| crystal | space group | system | theory | remark | result |
|---|---|---|---|---|---|
| gas-phase negative ion formation via e⁻ + NH2Cl → NHCl + H⁻ | - | - | CCSD(T)//ωB97X-D3(BJ) | not checked against measurements | thermochemical threshold at 0 K 3.16 eV |
| gas-phase dissociative electron attachment e⁻ + Mg(OH)(OtBu) → Mg(OH) + OtBu⁻ | - | - | r2SCAN-D4//ωB97X-D3(BJ) | not checked against measurements | thermochemical threshold at 0 K 2.16 eV |
| regular In-O bond near the a-Al2O3/a-InGaZnO4 interface | - | 2.0 Å into the amorphous InGaZnO4 from interface 1, total charge 0, reaction: among the atoms of In-O + HF, a step that breaks In-O, In-O, In-O, In-O, Zn-O, O-Al and O-H and forms In-O, In-O, In-F, In-O, O-Al, O-Al and O-H | r²SCAN | one path at one site in one model; a more direct path may be much lower; not checked against measurements | ΔE‡ (forward) 0.79 eV; activation energy of the reverse reaction 1.33 eV |
| SiO2 film on the Si(001) substrate in model 4 | - | O atom (bonded to 2 Si at 1.63 to 1.64 Å with an angle of 138°; 3.4 Å from the defect's centre; 0.1 Å into the Si from the interface) at a Si dangling bond (backed by three Si, a centre of the Pb family) (charge -1; 1.1 Å into the Si from the interface) in a stack | r2SCAN ΔSCF on HSE06 geometries | atoms' shifts narrowly missed their lab check; one small model of the interface | change in the same atom's O 1s binding energy on introducing the defect -0.76 eV |
| gaseous Si(SiMe3)4 | - | - | PBE0-D3(BJ) | - | molecular dipole moment 0.00 D; energy of the highest-lying occupied molecular orbital -6.72 eV; calculated E_gap (HOMO-LUMO) 6.39 eV; zero-point correction 1177.7 kJ/mol; standard entropy S° at 298 K 803 J/(mol K); harmonic wavenumber of the most intense infrared absorption 858 cm^-1 |
| Si–N bond cleavage by aqueous NH2O⁻ in the silicon nitride cluster model SiF3-NHSiH3 | - | explicit solvation by 3 further H2O, 1 mol dm⁻³ etchant, by an associative mechanism | PBE0-D3(BJ)/SMD//B3LYP-D4 | this method missed its lab check; in ωB97M-V/SMD it lies below a neighboring minimum, so is no barrier from that side | G(TS4) − G(separated reactants) for H transfer at 25 °C -28.4 kJ/mol; TS5 Gibbs free energy w.r.t. reactants at infinite separation (H transfer, 25 °C) -47.0 kJ/mol |
| gas-phase dissociation SnMeI2 → SnMeI + I | - | - | B2GP-PLYP-D3(BJ)//ωB97X-D3(BJ) | not checked against measurements | bond dissociation energy (BDE) at 0 K 1.45 eV |
| bimolecular gas-phase exchange PtCl2(CO)2 + Al(CH3)3 → Pt(CH3)Cl(CO)2 + Al(CH3)2Cl | - | - | ωB97X-D3(BJ) | - | S(TS) − S(separated reactants) at 298 K and 1 bar on the singlet spin surface -186.8 J/(mol K); zero-point energy correction to the activation enthalpy from separated reactants (singlet pathway) 6.2 kJ/mol |
| MgO | Fm-3m | Br on O's site, charge +1 | GGA-PBEsol | - | diagonal element of the isotropic on-site force-constant matrix of Br 17.1 eV/Å² |
| gas-phase dissociative electron attachment e⁻ + AlHEt2 → AlHEt⁻ + C2H5 | - | - | r2SCAN-D4//ωB97X-D3(BJ) | not checked against measurements | thermochemical threshold at 0 K 2.09 eV |
| hexagonal ReB2 | - | monocrystalline, zero surface specularity, mean over crystallographic orientations | RPBE + a Boltzmann size-effect model | not checked against measurements; its bulk resistivity comes from a calculation that missed its lab check | ρ_film (5 nm, 295 K) 23.9 μΩ cm; ρ_film (10 nm, 295 K) 17.1 μΩ cm; ρ_film (20 nm, 295 K) 13.4 μΩ cm; ρ_film (50 nm, 295 K) 11.1 μΩ cm |
| the gas-phase reaction Ir(CH2CHCHCH2)Cp → Ir(CH2CHCHCH2) + Cp | - | - | ωB97M-V//PBE0-D3(BJ) in PySCF | not checked against measurements | ΔH_298K of reaction 519.2 kJ/mol |
| adlayer of atomic H on Si-terminated MnP-type RhSi(011) (axes b < a < c) | - | periodic surface cell of 1.58 square nanometres | optB88-vdW//rev-vdW-DF2 | not checked against measurements | adsorbate formation energy averaged over the layer, 24.0 nm⁻², with the chemical potential set by H2(g) 0.09 eV |
| aqueous conversion of [In(C2H7NO)(OH)(H2O)3]²⁺ (distorted octahedral, singlet, ligand bound by 1 alcohol OH and 1 amine N, protonated at coordinated alcohol O) to [In(C2H7NO)(OH)(H2O)4]²⁺ (octahedral, singlet, ligand bound by 1 amine N, protonated at alcohol O) | - | balanced by liquid water; ligand, in any protonation state: ethanolamine | PBE0-D3(BJ)/SMD//B3LYP-D4 with no outer waters | not checked against measurements | change in standard Gibbs free energy at 25 °C 11.9 kJ/mol |
| thermal AB-cycle ALD of CoSi (A = Co(CH2CHCH2)(CO)3, B = SiH3N(CH3)2) on Co/Si-terminated CoSi(100) | - | doses: 10 Pa for 2 s then 100 Pa for 10 s, with 5 s purges | a mean-field microkinetic model on RPBE//rev-vdW-DF2 (worse than guessing on published processes) | this model missed its lab check; growth from the precursor alone may be false; the model has no sink for the precursor's carbon, so any that stays limits growth; self-limited growth, off the film's composition; growth that counts as self-limited may still rise with the dose | net Co growth per cycle at 400 °C 0.26 atoms/nm²; net Si growth per cycle at 400 °C 0.51 atoms/nm² |
| electron-impact cracking of HfCl3(OSiH3) gas to HfCl2(OSiH3)⁺ + Cl + 2e⁻ | - | - | ωB97M-V//ωB97X-D3(BJ) | not checked against measurements | thermochemical threshold at 0 K 12.56 eV |